* ZrO2 (P42/nmc), Ta substituting for Zr, 1 in 8: SCAN (remark: doubtful: it includes the strain energy of another functional's geometry) substitution energy 3.73 eV
* calcium sulfide (CaS) (R$\bar{3}$m, #166), substitutional arsenic on the sulfur site, +1.2% biaxial strain in the (111) plane, 1/16 doping: GGA-PBEsol (remark: doubtful: it includes the strain energy of another functional's geometry) substitution energy 3.51 eV
* strontium zinc antimonide (SrZn$_{2}$Sb$_{2}$) (P$\bar{3}$m1, #164), substitutional magnesium on the zinc site, site fraction 1/12: PET-OMat-S (machine-learned potential) substitution energy -0.64 eV
* La2O2Se (P-3m1), Eu substituting for La, 1 in 12: GGA-PBEsol substitution energy 1.45 eV
* SnSi7 (P-43m), Bi substituting for Si (next to 3 Si and 1 Sn), 1 in 28: BLYP (remark: doubtful: it includes the strain energy of another functional's geometry) substitution energy 1.52 eV
* yttrium cobalt boride (YCo$_{2}$B$_{2}$) (I4/mmm, #139), substitutional iron on the cobalt site, site fraction 1/10: r²SCAN (remark: doubtful: it includes the strain energy of another functional's geometry) substitution energy 0.56 eV
* Ru4GeSi3 (R3), As substituting for Ge, 1 in 4: DFT-LDA (remark: doubtful: it includes the strain energy of another functional's geometry) substitution energy 0.58 eV
* ordered Ge$_{0.625}$Si$_{0.375}$ (R3m, #160), substitutional antimony on the silicon site (site 1 of 3), site fraction 1/12: PET-MAD-S 1.6 (machine-learned potential) substitution energy 0.77 eV
* ordered Mg$_{0.875}$Zn$_{0.125}$O (P2/m, #10), substitutional fluorine on the oxygen site (site 4 of 4), site fraction 1/16: PBE+D3(BJ) (remark: doubtful: it includes the strain energy of another functional's geometry) substitution energy 2.16 eV
* hafnium zirconium titanium nitride (HfZrTiN$_{3}$) (P3m1, #156), substitutional phosphorus on the nitrogen site (next to 3 Ti and 3 Zr), site fraction 1/12: GGA-PBE (remark: doubtful: it includes the strain energy of another functional's geometry) substitution energy 3.10 eV
* cobalt nickel silicide (CoNiSi$_{4}$) (R$\bar{3}$m, #166), substitutional gold on the nickel site, site fraction 1/4: optB88-vdW (remark: doubtful: it includes the strain energy of another functional's geometry) substitution energy 2.31 eV
* MoRu (P-6m2), Fe substituting for Ru, 1 in 18: PET-OMat-S (machine-learned potential) substitution energy 0.43 eV
* GeSb$_{2}$SeTe$_{3}$, substitutional lead on the antimony site (site 2 of 2) in a sheet, in-plane ε$_{xx}$ = ε$_{yy}$ = +1%, 1/8 substitution: GGA-PBEsol substitution energy -0.08 eV
* barium iridium oxide (Ba$_{2}$IrO$_{4}$) (I4/mmm, #139), substitutional phosphorus on the oxygen site (next to 1 Ir), site fraction 1/20: DFT-LDA substitution energy 5.15 eV
* tin copper oxide (SnCuO$_{2}$) (P4mm, #99), substitutional lithium on the copper site, site fraction 1/8: rVV10 substitution energy -2.18 eV
* CsCl-type LiHg, substitutional gold on the mercury site, site fraction 1/16: DFT-LDA (remark: doubtful: it includes the strain energy of another functional's geometry) substitution energy -0.25 eV
* Zr2GeSiO8 (I-4), Hf substituting for Zr (site 1 of 2), 1 in 8: GGA-PBE (remark: doubtful) substitution energy -0.04 eV
* ZrSiC$_{2}$ (R3m, #160), substitutional boron on the carbon site (next to 1 Si), +3.6% biaxial strain in the (0001) plane (indexed on the ordered cell), 1 in 14: DFT-LDA (remark: doubtful: it includes the strain energy of another functional's geometry) substitution energy 2.17 eV
* tin platinum sulfide (SnPtS$_{4}$) (P3m1, #156), substitutional bismuth on the platinum site, site fraction 1/4: DFT-LDA (remark: doubtful: it includes the strain energy of another functional's geometry) substitution energy 1.29 eV
* zinc-blende ZnO, substitutional gallium on the zinc site, site fraction 1/16: PET-OMat-S (machine-learned potential) substitution energy -0.19 eV
* Ba-Ag-Bi compound BaAgBi (P6$_{3}$/mmc, #194), substitutional potassium on the barium site, site fraction 1/8: GGA-PBEsol substitution energy 1.58 eV
* Te$_{6}$O$_{11}$Br$_{2}$ (Cmcm, #63), substitutional aluminum on the tellurium site (3-fold site), site fraction 1/12: MACE-MPA-0+D3(BJ) (machine-learned potential) substitution energy -2.46 eV
* Lu$_{4}$P$_{2}$S$_{3}$ (P$\bar{6}$m2, #187), substitutional silicon on the phosphorus site (site 2 of 2), site fraction 1/6: DFT-LDA (remark: doubtful: it includes the strain energy of another functional's geometry) substitution energy 1.64 eV
* tin carbide (SnC) (P6$_{3}$mc, #186), substitutional gallium on the tin site (site 2 of 2), site fraction 1/16: PET-MAD-S 1.6 (machine-learned potential) substitution energy 0.08 eV
* potassium tantalum oxide (KTaO$_{3}$) (Pm$\bar{3}$m, #221), substitutional niobium on the tantalum site, site fraction 1/8: GGA-PBEsol substitution energy 0.61 eV
* Ga2Al2N3P (P3m1), S substituting for P, 1 in 4: PBE+D3(BJ) substitution energy -0.44 eV
* A15 Nb$_{3}$Ge, substitutional arsenic on the germanium site, site fraction 1/8: GGA-PBE substitution energy -0.28 eV
* TaWS$_{3}$Se (P3m1, #156), substitutional phosphorus on the selenium site, site fraction 1/4: PBE+D3(BJ) substitution energy 1.34 eV
* Au (Im$\bar{3}$m, #229), magnesium at a substitutional site, site fraction 1/32: GGA-PBEsol substitution energy -1.47 eV
* scandium iridium silicide (Sc$_{4}$Ir$_{7}$Si$_{6}$) (Im$\bar{3}$m, #229), substitutional magnesium on the scandium site, site fraction 1/8: PET-OMAD-S (machine-learned potential) substitution energy 1.80 eV
* Au-Cu-Sn compound AuCu$_{3}$Sn$_{4}$ (P$\bar{3}$m1, #164), substitutional iron on the copper site (next to 1 Au, 1 Cu and 6 Sn), site fraction 1/12: r²SCAN+rVV10 (remark: doubtful: it includes the strain energy of another functional's geometry) substitution energy 0.65 eV
* lithium barium phosphide (LiBaP) (P31m, #157), substitutional germanium on the phosphorus site (next to 3 Ba and 6 Li), site fraction 1/9: r²SCAN+rVV10 substitution energy 2.08 eV